DFT results

Task: estimate the PBEsol result for Ni_{Ir} in intermetallic MnIrPt2 [P4/mmm] (1 out of 8).
Answer: lattice constant a 3.811 Å, lattice constant c 3.866 Å, mean distance from the doped site to its 12 nearest neighbours 2.690 Å and change in volume per atom -0.653 %

Q: What does r²SCAN+SOC give for Va_{Al}⁰ (14-fold site) in intermetallic RhPt4Al5 [P4/m] (supercell size: 30 atoms, reference: pure elements) (remark: doubtful: it includes the strain energy of another functional's geometry)?
A: The formation energy is 1.7 eV.

Task: estimate the HISS result for MgLa2VO6 [R-3].
Answer: calculated gap between filled and empty levels 4.090 eV and largest spin moment on one atom 0.847 μB

Task: estimate the PET-OMat-S (machine-learned potential) result for Va_{Rh}⁰ (next to 2 Cr and 10 Rh) in intermetallic CrRh8 [I4/mmm] (27-atom cell, Rh-rich growth conditions) (remark: doubtful: the cells may differ in a second way, such as a distortion that only some of them made, so their differences needn't come from the stated change).
Answer: formation energy 2.1 eV

Task: estimate the r²SCAN+D3(BJ)-ATM result for the gold bismuth arsenide AuBiAs [P213].
Answer: density of states within about 0.4 eV of the Fermi level 0.418 states/eV per atom

Task: estimate the r²SCAN result for Va_{Ta}⁰ (site 1 of 2) in yttrium scandium tantalum oxide YScTa2O8 [P2] (supercell of 24 atoms).
Answer: mean outward shift of the defect site's first shell of neighbours 0.257 Å and largest shift of a host atom 0.767 Å

Q: What does LDA give for Ge2PtS2Te2 [C2/m]?
A: The calculated smallest direct gap is 0.320 eV.

Q: What does HSE06 give for the (11-20) surface of intermetallic CaAu2Al [R-3m] (film thickness 4.5 Å) (remark: doubtful: it includes the strain energy of another functional's geometry)?
A: The surface energy is 0.9 J/m2.

Q: What does r²SCAN give for B_{i}⁰ in intermetallic FeCo5Al6 [Cmmm] (supercell of 36 atoms)?
A: The largest shift of a host atom is 0.288 Å.

Q: What does HSE06 give for the (101) surface of titanium vanadium germanide Ti4VGe3 [I4/mcm] (film thickness 11.1 Å)?
A: The work function is 3.8 eV.

Q: What does r²SCAN give for the (100) surface of arsenopyrite-type rhodium diphosphide (film thickness 10.6 Å)?
A: The electron affinity is 5.3 eV.

Task: estimate the HSE06 result for the (100) surface of beryllium cadmium tin arsenide BeCdSn2As4 [I-4] (film thickness 8.7 Å).
Answer: surface energy 0.8 J/m2